Formula; System; Method; Remark; Result
oxygen interstitial defect in a-In-Ga-O, In/Ga = 1/1; peroxide configuration when the defect charge is 0, one O coordinated by two Ga (1.93, 1.94 Å), the other by Ga (1.98 Å) and In (2.15 Å); DD-PBE0; "a learned potential made the glass; not checked against measurements, and a related check on crystals missed; a single hole may be bound too weakly; one site in one model; includes a lasting rearrangement of the glass"; "transition level ε(0/1-) measured down from the CBM 1.59 eV; transition level ε(1-/2-) measured down from the CBM 1.88 eV; transition level ε(0/1-) measured from the VBM 2.16 eV; transition level ε(1-/2-) measured from the VBM 1.87 eV"
oxygen interstitial defect in a-In-Zn-O, In/Zn = 2/1; at a site where it rests at charge 0 as a peroxide ion, with O bonded to Zn at 1.96 Å, In at 2.20 Å, In at 2.56 Å, and O bonded to Zn at 2.03 Å, In at 2.23 Å; HISS; "a learned potential made the glass; not checked against measurements, and a related check on crystals missed; a single hole may be bound too weakly; one site in one model"; "transition level ε(0/1-) measured down from the CBM 0.68 eV; transition level ε(1-/2-) measured down from the CBM 1.02 eV; transition level ε(0/1-) measured from the VBM 2.01 eV; transition level ε(1-/2-) measured from the VBM 1.67 eV"
N on O's site in amorphous In-Ga-Zn oxide (In:Ga:Zn = 2:1:1); at an O site originally bonded to Ga at 1.87 Å, In at 2.10 Å, In at 2.25 Å; HISS; "a learned potential made the glass; not checked against measurements, and a related check on crystals missed; one site in one model"; "transition level ε(1+/1-) measured down from the CBM 0.96 eV; transition level ε(1+/1-) measured from the VBM 2.31 eV"
interstitial O₂ in a-InGaZnO₄ (cooling rate 3 K/ps); next to a void, where at charge 0 it settles as molecular O₂ in the triplet state, both O atoms lacking bonds to metal cations; DFT-HSE06; "a learned potential made the glass; not checked against measurements, and a related check on crystals missed; one site in one model"; "transition level ε(0/2-) measured down from the CBM 0.57 eV; transition level ε(0/1-) measured down from the CBM 0.40 eV; transition level ε(1-/2-) measured down from the CBM 0.75 eV"
hydrogen interstitial defect in a-In-Ga-O, In/Ga = 3/1; 180-atom model no. 7; HSE06 (relaxed in HSE06); "a learned potential made the glass; not checked against measurements; the RPA puts such levels lower in energy"; "E_CBM − ε(+1/-1) for the lowest-energy site at each q (hydride only at q = -1) -1.12 eV; defect level +1/-1 below EC (positive = below the CBM), with each charge state at its minimum-energy site -0.78 eV"
oxygen interstitial defect in a-Ga-Zn-O, Ga/Zn = 5/1; peroxo site, q = 0 geometry: d(O–Ga) = 1.88 Å, d(O–Zn) = 2.33 Å, d(O′–Ga) = 1.96 Å, d(O′–Zn) = 2.05 Å; HISS; "a learned potential made the glass; not checked against measurements, and a related check on crystals missed; a single hole may be bound too weakly; one site in one model"; "transition level ε(0/1-) measured down from the CBM 1.41 eV; transition level ε(1-/2-) measured down from the CBM 2.22 eV; transition level ε(0/1-) measured from the VBM 2.91 eV; transition level ε(1-/2-) measured from the VBM 2.10 eV"
Cl occupying the oxygen site in amorphous 2:3:1 In-Ga-Zn oxide; averaged across sites; DFT-HSE06; "a learned potential made the glass; not checked against measurements; some of its traps are shallow in r2SCAN, and may ionise in a larger cell"; transition level ε(1+/1-) measured down from the CBM -0.50 eV
N occupying the oxygen site in amorphous 2:2:1 In-Ga-Zn oxide; O site, original bond lengths 1.86 Å (Ga), 2.09 Å (In), 2.23 Å (In); DFT-HSE06; "a learned potential made the glass; not checked against measurements, and a related check on crystals missed; the RPA puts such levels lower in energy; one site in one model; includes a lasting rearrangement of the glass"; transition level ε(1+/1-) measured down from the CBM 0.93 eV